Simulation summary

Formula & Space group & Functional & E$_{vac}$ − E$_{F}$ [eV] \\
\hline
PaIr (010) surface & No. 63 & r²SCAN & 4.02 \\
Ca$_{4}$LaO$_{5}$ (112) surface & No. 87 & r²SCAN & 2.60 \\
RbPd$_{2}$As$_{2}$ (001) surface & No. 139 & r²SCAN & 1.09 \\
LiRhBi (110) surface & No. 216 & r2SCAN+rVV10 & 3.87 \\